Calculated properties

[r2SCAN+rVV10] orthorhombic Si2Se (Cmcm): crystallographic density Dx = 3.27 g cm⁻³, energy relative to competing phases = 53 meV per atom, E_coh = 4.31 eV per atom
[r2SCAN+rVV10 with HSE06 band edges] Cr(110)/BaF2(110): Schottky barrier height for electrons = 3.22 eV
[r2SCAN+rVV10 with HSE06 band edges] film of rhombohedral Bi2Se3(0001) on cubic BaZrO3(100): hole barrier from Bi2Se3 into BaZrO3 = 0.651 eV, electron barrier from BaZrO3 into Bi2Se3 = -3.81 eV
[r2SCAN+rVV10] tetragonal PtS(101)/cubic CsAu(110) junction: interfacial work of separation = 0.968 J/m2, minimum interfacial distance = 2.70 Å, interface dipole = 2.38 eV
[HSE06 with r2SCAN's spin-orbit shift] SnO/MoSTe van der Waals heterostructure: theoretical band gap Eg of MoSTe = 1.49 eV, theoretical band gap Eg of SnO = 3.96 eV
[r2SCAN+rVV10] orthorhombic Ta3N5(001)/rhombohedral RbLuS2(0001) junction: interfacial work of separation = 0.259 J/m2, minimum interfacial distance = 3.17 Å, interface dipole = 1.51 eV
[r2SCAN+rVV10] Pm-3m TaIr3(110) on R-3m B6P(01-12): minimum interfacial distance = 2.01 Å, interface dipole = -0.0612 eV
[HSE06 + spin-orbit coupling] interface of InxAl1−xAs (x = 0.5625) with In0.5Al0.3125Ga0.1875As (substrate: InP(110)): electron barrier from In0.5625Al0.4375As into In0.5Al0.3125Ga0.1875As = -0.153 eV, hole barrier from In0.5625Al0.4375As into In0.5Al0.3125Ga0.1875As = -0.0407 eV, theoretical band gap Eg of In0.5625Al0.4375As = 1.30 eV, theoretical band gap Eg of In0.5Al0.3125Ga0.1875As = 1.11 eV